Computed values

[DFT-r2SCAN] MnCu3Al2 in Cmmm, at 8 GPa: net spin moment = 0.53 Bohr magnetons per atom
[rev-vdW-DF2] AsFe₂I in R3m (remark: doubtful: the run may have ended in a false, metastable or unconverged electronic or spin state): net spin moment = 1.11 Bohr magnetons per atom